Calculated properties

Compound & Space group & Case & Theory & Remark & Formation energy relative to that of off-center P on Nb's site [eV] \\
\hline
niobium silicide NbSi2 & P6222 & P on Si's site near Si on Nb's site & DFT-r2SCAN & not checked against measurements & -0.14 \\